DFT results

compound, system, method, highest principal refractive index n_max (λ → ∞), single-oscillator energy E_0 [eV]
zircon (ZrSiO₄), gap: G0W0, "r2SCAN with the gap of G0W0 from r2SCAN, with independent particles", 1.88, 12.3